amorphous gallium zinc oxide with an atomic Ga:Zn ratio of 5:1, Ga atom (bonded to 4 O; 3.99 Å from the defect) at an O vacancy with one H 2.0 Å away (charge -1; as H on metal; the missing O was bonded to 3 Ga; the metals nearest to the vacant site are Ga at 1.2 Å, Ga at 1.5 Å, Ga at 2.9 Å, Ga at 3.3 Å and Ga at 3.5 Å) by r²SCAN (remark: such values missed their lab check; a learned potential made the glass; metals trap two of the electrons; includes a lasting rearrangement of the glass) -> quadrupole coupling C_Q of ⁷¹Ga 16.8 MHz, field-gradient asymmetry η 0.15
amorphous indium gallium oxide with an atomic In:Ga ratio of 1:2, Ga atom (bonded to 4 O at 1.82 to 1.91 Å), defect-free quenched configuration #7 by r²SCAN (remark: such values missed their lab check; a learned potential made the glass) -> quadrupole coupling C_Q of ⁷¹Ga -23.0 MHz, field-gradient asymmetry η 0.19
amorphous Ga2O3, Ga atom (bonded to 4 O; 3.64 Å from the defect) at an O vacancy holding one H (charge +1; as H on metal; the missing O was bonded to 3 Ga; nearest metals Ga at 1.9 Å, Ga at 2.2 Å, Ga at 2.2 Å, Ga at 3.2 Å and Ga at 3.4 Å) by HSE06 on r2SCAN geometries (remark: such values missed their lab check; a learned potential made the glass) -> quadrupole coupling C_Q of ⁷¹Ga -18.1 MHz
amorphous In-Ga oxide (In:Ga = 1:5), Ga atom (bonded to 4 O at 1.84 to 1.88 Å) (the lower in coupling of 2 such), defect-free, quenched sample 8 by r²SCAN (remark: such values missed their lab check; a learned potential made the glass) -> quadrupole coupling C_Q of ⁷¹Ga -15.9 MHz, field-gradient asymmetry η 0.61